Simulation summary

Rh₂TaGa (space group I4/mmm)
functional: r2SCAN
volume: 14.7 Å³/atom

MnFeCo₆ (space group Amm2)
functional: r²SCAN+rVV10
bulk modulus: 197 GPa

InGaO2 (space group R-3m), interstitial Li
functional: r2SCAN
remark: may include the filling of a band
binding energy of one added Li atom: 0.25 eV
voltage for one added Li atom: 0.25 V

Cd₃₁VSe₃₂ (space group C2/m)
functional: r2SCAN
magnetic moment: 0.00 μB/atom

SrPd₄Pb₂ (space group I4/mcm)
functional: r2SCAN
magnetic moment: 0.00 μB/atom

YZnAsO (space group P4/nmm)
functional: r²SCAN+rVV10
volume: 17.0 Å³/atom

Pb₂SbCl (space group R3̄m)
functional: HSE06
theoretical band gap: 0.11 eV

Zr₆RuO (010) surface (space group P1̄)
functional: r2SCAN
surface energy: 1.73 J/m2

Ag₂Zn(CO₃)₂ (space group R3̄)
functional: TASK
theoretical excess of the least direct gap over the band gap in TASK: 0.38 eV

Ag2HgGeSe3S (space group Cm), (010) surface
functional: r²SCAN+rVV10
surface energy: 0.46 J/m2

Mg₃Al₂ (110) surface (space group P4₁32)
functional: r2SCAN
remark: on (110), next to Mg
barrier to splitting gaseous H2 in r2SCAN: 0.776 eV
energy of H2's fragments side by side in r2SCAN: -0.64 eV
transition-state energy for splitting H2 in r2SCAN: 0.78 eV

hexagonal GeSb₄Te₇
functional: r²SCAN+D4
density: 6.30 g/cm³
energy above competing phases: 4 meV/atom
experiment: density = 6.503 g/cm³ (trigonal, calculated from lattice parameters)